We ran GGA-PBEsol on Fe1 O3 Sb1 in Pm, #6 (remark: not the ground state) and found that its maximum local spin moment is 3.643 μ_B.

We ran DFT-LDA on As2 S3 Sb2 Se3 in R3m, #160 and found that its hole effective mass m_h* harmonically averaged over directions is 0.434 mₑ.

We ran r²SCAN on Ag6 Si1 in C2/m, #12 and found that its E_f is 0.11 eV per atom.

When Hf1 Pt1 Se8 Sn1 Ti1 in P2/m, #10 is calculated with r2SCAN+D3(BJ), the N(E) within ~0.4 eV of E_F is 0.250 states/eV per atom and the maximum phonon frequency at Γ (simulation cell) is 291.2 cm^-1.

When MgTe in F-43m is calculated with AFQMC, the cohesive energy is 3.052 eV per atom. Experimentally, MgTe (phase not stated) has a cohesive energy of 571 kJ/mol, or 2.96 eV per atom (heats of formation).

When Ti3In in P4/mmm is calculated with HSE12s, the N(E) within ~0.2 eV of E_F is 0.698 states/eV per atom and the average v_F is 3.792 10⁵ m/s.

We ran HSE on Au1 Ga1 Se2 in P4₂/m, #84 and found that its theoretical lowest direct bandgap is 3.665 eV.

When Cd5ZnTe3SSe2 in Cm is calculated with PET-OMat-S (machine-learned potential), the average volume per atom is 31.2 Å³ per atom.

When F6 Ni1 Pd1 in R3̄, #148 is calculated with LDA+U+SOC, the maximum local spin moment is 1.827 μ_B and the magnitude of the largest atomic orbital magnetic moment is 0.298 μ_B.

When Au1 Ir1 Sr4 in P4/mmm, #123 is calculated with HISS, the N(E) within ~0.2 eV of E_F is 0.220 states/eV per atom.

We ran r²SCAN on Al1 As4 In4 P1 in Imm2, #44 (at p = 3 GPa) and found that its average volume per atom is 25.6 Å³ per atom.

When In1 Sb2 Sn1 in Cmmm, #65 (using the AuSnSb₂ cell parameters) is calculated with r²SCAN, the softest optical mode frequency at q = 0 (negative if unstable) is 39.43 cm^-1.

We ran rev-vdW-DF2 on Ga1 Ge3 Sb1 Te6 in R3m, #160 and found that its N(E) within ~0.4 eV of E_F is 0.343 states/eV per atom.

We ran rev-vdW-DF2 on As2 Cu4 Sr1 in R3̄m, #166 and found that its N(E) within ~0.2 eV of E_F is 0.216 states/eV per atom.

We ran GGA-PBEsol on N6 Nb3 Ta2 Ti1 in P3m1, #156 and found that its softest optical mode frequency at q = 0 (negative if unstable) is 73.76 cm^-1, its ab-plane electron-phonon resistivity at 300 K is 29.02 μΩ·cm, its phonon-induced electrical resistivity in the c direction at 300 K is 100.6 μΩ·cm, its electron-phonon mass enhancement parameter λ is 0.226 and its electron mean free path (EMFP) at 300 K is 10.38 nm.

We ran r²SCAN on wurtzite MgSe in P63mc (+2.25% uniaxial strain along [1-100]) (remark: without LO-TO splitting) and found that its highest-frequency Γ mode without LO–TO splitting is 296 cm^-1.